Calculated properties

GGA-PBEsol predicts that Ag2FeCuP2O8 [P-4] (with the lattice vectors of Ag2FeCuAs2O8) has a mean distance to the nearest neighbour of 1.749 Å and a mean distance from the P site to its 4 nearest neighbours of 1.562 Å. r²SCAN gives V2Pd3Pt3 [Pmmm] (with the lattice vectors of Nb2Pd3Pt3) a mean distance to the nearest neighbour of 2.774 Å and a mean distance from the V site to its 12 nearest neighbours of 2.796 Å. r²SCAN gives HfVNi4 [Pmmn] (on the lattice of VMoNi4) a mean distance to the nearest neighbour of 2.437 Å and a mean distance from the Hf site to its 12 nearest neighbours of 2.572 Å. HSE predicts that LiSr2AuO4 [P4/mmm] (+2% biaxial strain in the (001) plane, other dimensions held) has a mean distance to the nearest neighbour of 2.194 Å, a shortest distance from Li to its first shell of neighbours of 2.097 Å and a longest distance from Li to its first shell of neighbours of 2.097 Å.